Calculated properties

SbSe [Cmce], element: Sb by r2SCAN, with a core hole -> average Sb 3d5/2 binding energy (core-hole method) 528.41 eV, range of Sb 3d5/2 core-level binding energies across sites 0.82 eV